Calculated properties

Formula	Space group	Method	Remark	Magnetization M [μ_B/atom]	experiment
ReTc₃O	No. 164	r²SCAN	-	0.00	-
CsScIr₅Ge₂	No. 123	r²SCAN	-	0.00	-
Ga₂SeS	No. 150	optB86b-vdW	-	0.00	-
NaZr₂N₃	No. 164	r²SCAN	-	0.00	-
PtMo₂O₈	No. 198	HSE06	-	0.00	-
PdRhTe₃	No. 186	r2SCAN+rVV10	-	0.00	-
Mg₂₂Ti₆O₂₇	No. 2	r²SCAN	-	0.00	-
Zr2Si2SeS	P4mm	r²SCAN	-	0.00	-
Sc₈WN₁₀	No. 12	LDA	-	0.00	-
cobalt antimony sulfide	No. 29	r2SCAN+rVV10	-	0.00	-
SrCu₆In₆	No. 71	r²SCAN	-	0.00	-
Pt₃Rh₆Se₁₆	No. 156	r2SCAN+rVV10	-	0.00	-
Cu2NiMn3O8	P4332	r2SCAN+U	-	0.50	CuNi0.5Mn1.5O4 (alloy, spinel): saturation moment per atom 0.45 μB (4.2 K)
Y₇TcSi₈O₂₈	No. 1	r²SCAN	the magnetic order is undecided	0.09	-
Ru₂Pt₃Au₂	No. 62	r²SCAN	-	0.00	-
Hf4TlC2Bi3	P-3m1	r²SCAN	the magnetic order is undecided	0.07	-